{"compound": "gas-phase protolysis Sc(acac)3 + HI → Sc(acac)2I + Hacac", "system": "Hacac: acetylacetone (enol), acac: acetylacetonate", "method": "ωB97M-V//ωB97X-D3(BJ)", "remark": "this method missed its lab check on transition metals' reaction enthalpies", "reaction enthalpy at 298 K [kJ/mol]": 39.1, "Gibbs energy of reaction at 100 °C and 1 bar [kJ/mol]": 24.7, "Gibbs energy of reaction at 200 °C and 1 bar [kJ/mol]": 20.7, "Gibbs energy of reaction at 300 °C and 1 bar [kJ/mol]": 16.9, "Gibbs energy of reaction at 400 °C and 1 bar [kJ/mol]": 13.2}
{"compound": "reaction of RhF5I with HI to form RhF4I2 and HF in the gas phase", "method": "r²SCAN-D4//ωB97X-D3(BJ)", "remark": "the same calculation in ωB97M-V missed its lab check on transition metals' reaction enthalpies; spin-contaminated; a ground state's spin is unsure; a species has a lower, rearranged form", "reaction enthalpy at 298 K [kJ/mol]": -147.6}
{"compound": "homogeneous gas reaction in which W(CO)5 oxidatively adds H2S to afford WH(SH)(CO)5", "method": "PBE0-D3(BJ)//ωB97X-D3(BJ)", "remark": "the same calculation in ωB97M-V missed its lab check on transition metals' reaction enthalpies; the path may end in a higher isomer of the product", "reaction enthalpy at 298 K [kJ/mol]": -70.8}
{"compound": "the gas-phase ligand exchange VCl4 + BH3 → VHCl3 + BH2Cl", "method": "CCSD(T)//ωB97X-D3(BJ)", "remark": "not checked against measurements", "reaction enthalpy at 298 K [kJ/mol]": 33.8}
{"compound": "the gas-phase protolysis Co(Me-amd)2 + HCl → Co(Me-amd)Cl + HMe-amd", "system": "HMe-amd: N,N'-dimethylacetamidine, Me-amd: N,N'-dimethylacetamidinate", "method": "r²SCAN-D4//ωB97X-D3(BJ)", "remark": "the same calculation in ωB97M-V missed its lab check on transition metals' reaction enthalpies", "reaction enthalpy at 298 K [kJ/mol]": -38.7}
{"compound": "vapor-phase conversion of RuOF4 and SiH(CH3)3 into RuH(O)F3 and SiF(CH3)3 by exchange of ligands", "method": "ωB97M-V//ωB97X-D3(BJ)", "remark": "not checked against measurements; a species has a lower, rearranged form", "reaction enthalpy at 298 K [kJ/mol]": -197.3, "Gibbs energy of reaction at 100 °C and 1 bar [kJ/mol]": -203.4, "Gibbs energy of reaction at 200 °C and 1 bar [kJ/mol]": -205.1, "Gibbs energy of reaction at 300 °C and 1 bar [kJ/mol]": -206.8, "Gibbs energy of reaction at 400 °C and 1 bar [kJ/mol]": -208.4}
{"compound": "gas-phase protolysis Mo(CH2CHCH2)Cp(CO)2 + (CH3)2NNH2 → Mo(CH3N(CH3)NH)Cp(CO)2 + CH3CHCH2", "method": "ωB97M-V//ωB97X-D3(BJ)", "remark": "this method missed its lab check on transition metals' reaction enthalpies", "reaction enthalpy at 298 K [kJ/mol]": 2.7, "Gibbs energy of reaction at 100 °C and 1 bar [kJ/mol]": 1.9, "Gibbs energy of reaction at 200 °C and 1 bar [kJ/mol]": 1.9, "Gibbs energy of reaction at 300 °C and 1 bar [kJ/mol]": 1.9, "Gibbs energy of reaction at 400 °C and 1 bar [kJ/mol]": 2.0}
{"compound": "the gas-phase oxidative addition Ir(CH2CHCH2)(CO)2 + CH4 → IrH(CH2CHCH2)(CH3)(CO)2", "method": "PW6B95-D3(BJ)//ωB97X-D3(BJ)", "remark": "the same calculation in ωB97M-V missed its lab check on transition metals' reaction enthalpies", "reaction enthalpy at 298 K [kJ/mol]": 60.0}
{"compound": "Rh(hfac)(CO)2 + HCl → RhH(hfac)Cl(CO)2 (gas phase, oxidative addition)", "system": "hfac: hexafluoroacetylacetonate", "method": "PW6B95-D3(BJ)//ωB97X-D3(BJ)", "remark": "the same calculation in ωB97M-V missed its lab check on transition metals' reaction enthalpies", "reaction enthalpy at 298 K [kJ/mol]": 31.3}
{"compound": "reaction of WOCl3F with HF to form WOCl2F2 and HCl in the gas phase", "method": "PBE0-D3(BJ)//ωB97X-D3(BJ)", "remark": "the same calculation in ωB97M-V missed its lab check on transition metals' reaction enthalpies", "reaction enthalpy at 298 K [kJ/mol]": -20.4}
{"compound": "reaction of Ga(CH3)2(NH2) with NH3 to form Ga(CH3)(NH2)2 and CH4 in the gas phase", "method": "CCSD(T)//ωB97X-D3(BJ)", "reaction enthalpy at 298 K [kJ/mol]": -51.4}
{"compound": "gas-phase protolysis Mo(CH2CHCH2)Cp(CO)2 + CH3CH(CH3)OH → Mo(CH3CH(CH3)O)Cp(CO)2 + CH3CHCH2", "method": "ωB97M-V//ωB97X-D3(BJ)", "remark": "this method missed its lab check on transition metals' reaction enthalpies", "reaction enthalpy at 298 K [kJ/mol]": 45.2, "Gibbs energy of reaction at 100 °C and 1 bar [kJ/mol]": 38.2, "Gibbs energy of reaction at 200 °C and 1 bar [kJ/mol]": 37.2, "Gibbs energy of reaction at 300 °C and 1 bar [kJ/mol]": 36.4, "Gibbs energy of reaction at 400 °C and 1 bar [kJ/mol]": 35.7}
{"compound": "protolytic ligand substitution of GaF3(g) with CH3C(O)OH(g) that produces Ga(CH3C(O)O)F2(g) and releases HF(g)", "method": "PBE0-D3(BJ)//ωB97X-D3(BJ)", "reaction enthalpy at 298 K [kJ/mol]": -59.9}
{"compound": "vapor-phase conversion of BBr3 and SiCl4 into BBr2Cl and SiBrCl3 by exchange of ligands", "method": "PBE0-D3(BJ)//ωB97X-D3(BJ)", "remark": "not checked against measurements", "reaction enthalpy at 298 K [kJ/mol]": -4.9}
{"compound": "gas-phase abstraction from IrH(CO)4 by NH2 to form Ir(CO)4 and NH3", "method": "PBE0-D3(BJ)//ωB97X-D3(BJ)", "remark": "the same calculation in ωB97M-V missed its lab check on transition metals' reaction enthalpies; strong spin-orbit coupling is left out", "reaction enthalpy at 298 K [kJ/mol]": -143.6}
{"compound": "gas-phase oxidative addition of H2O to Rh(Me-amd)(CO)2 to give RhH(Me-amd)(OH)(CO)2", "system": "Me-amd: N,N'-dimethylacetamidinate", "method": "r²SCAN-D4//ωB97X-D3(BJ)", "remark": "the same calculation in ωB97M-V missed its lab check on transition metals' reaction enthalpies; a species has a lower, rearranged form", "reaction enthalpy at 298 K [kJ/mol]": 66.6}
{"compound": "protolytic ligand substitution of HfCl4(g) with CH3C(O)OH(g) that produces Hf(CH3C(O)O)Cl3(g) and releases HCl(g)", "method": "r²SCAN-D4//ωB97X-D3(BJ)", "remark": "the same calculation in ωB97M-V missed its lab check on transition metals' reaction enthalpies", "reaction enthalpy at 298 K [kJ/mol]": -16.8}
{"compound": "the gas-phase protolysis NbF3I2 + HI → NbF2I3 + HF", "method": "PW6B95-D3(BJ)//ωB97X-D3(BJ)", "remark": "the same calculation in ωB97M-V missed its lab check on transition metals' reaction enthalpies", "reaction enthalpy at 298 K [kJ/mol]": 20.4}
{"compound": "reaction of Hf(CH3O)3(OH) with H2O to form Hf(CH3O)2(OH)2 and CH3OH in the gas phase", "method": "ωB97M-V//ωB97X-D3(BJ)", "remark": "this method missed its lab check on transition metals' reaction enthalpies", "reaction enthalpy at 298 K [kJ/mol]": 7.4, "Gibbs energy of reaction at 100 °C and 1 bar [kJ/mol]": -3.2, "Gibbs energy of reaction at 200 °C and 1 bar [kJ/mol]": -7.0, "Gibbs energy of reaction at 300 °C and 1 bar [kJ/mol]": -11.0, "Gibbs energy of reaction at 400 °C and 1 bar [kJ/mol]": -15.2}
{"compound": "gas-phase reaction Pt(acac)2 + SiCl4 → Pt(acac)Cl + SiCl3OC(CH3)(CHC(CH3)(O))", "system": "acac: acetylacetonate", "method": "ωB97M-V//ωB97X-D3(BJ)", "remark": "not checked against measurements", "reaction enthalpy at 298 K [kJ/mol]": 124.1, "Gibbs energy of reaction at 100 °C and 1 bar [kJ/mol]": 99.9, "Gibbs energy of reaction at 200 °C and 1 bar [kJ/mol]": 93.7, "Gibbs energy of reaction at 300 °C and 1 bar [kJ/mol]": 87.6, "Gibbs energy of reaction at 400 °C and 1 bar [kJ/mol]": 81.4}
{"compound": "gas-phase reaction Mo(CO)5 + B(OH)(OSiH3)2 → MoH(OB(OSiH3)2)(CO)5", "system": "second reactant: a molecular model of boron's hydroxyl; surface modeled: silica", "method": "PBE0-D3(BJ)//ωB97X-D3(BJ)", "remark": "not checked against measurements; the path may end in a higher isomer of the product", "reaction enthalpy at 298 K [kJ/mol]": 4.1}
{"compound": "gas-phase protolysis Rh(EtCp)(chd) + PH3 → Rh(PH2)(chd) + EtCpH", "system": "EtCpH: 1-ethylcyclopentadiene, chd: 1,3-cyclohexadiene", "method": "ωB97M-V//ωB97X-D3(BJ)", "remark": "this method missed its lab check on transition metals' reaction enthalpies", "reaction enthalpy at 298 K [kJ/mol]": 179.2, "Gibbs energy of reaction at 100 °C and 1 bar [kJ/mol]": 158.8, "Gibbs energy of reaction at 200 °C and 1 bar [kJ/mol]": 153.0, "Gibbs energy of reaction at 300 °C and 1 bar [kJ/mol]": 147.2, "Gibbs energy of reaction at 400 °C and 1 bar [kJ/mol]": 141.3}
{"compound": "the gas-phase protolysis ZnCl2 + (CH3)2NNH2 → Zn(CH3N(CH3)NH)Cl + HCl", "method": "PW6B95-D3(BJ)//ωB97X-D3(BJ)", "reaction enthalpy at 298 K [kJ/mol]": 104.2}
{"compound": "gas-phase protolysis TaH3Cp2 + CH3C(O)OH → TaH2(CH3C(O)O)Cp2 + H2", "method": "PBE0-D3(BJ)//ωB97X-D3(BJ)", "remark": "the same calculation in ωB97M-V missed its lab check on transition metals' reaction enthalpies", "reaction enthalpy at 298 K [kJ/mol]": -36.2}